Computed values

* Cu_3 cluster on β-Si3N4(10-10) with 4.5 NH2 and 4.5 NH groups per nm², lowest-energy structure found, unreacted with the surface: GGA-PBEsol (remark: the same calculation in r2SCAN+rVV10 missed its lab check) E/atom above the bulk metal 1.79 eV, per-atom atomisation energy of the adsorbed cluster into gas-phase atoms, leaving the clean slab 2.29 eV
* 2-atom Ru cluster on a free-standing MoS2 monolayer with 1/16 of the top-layer S atoms removed, lowest-energy structure found, unreacted with the surface: rev-vdW-DF2 (remark: the same calculation in r2SCAN+rVV10 missed its lab check) E/atom above the bulk metal 2.38 eV, per-atom atomisation energy of the adsorbed cluster into gas-phase atoms, leaving the clean slab 4.78 eV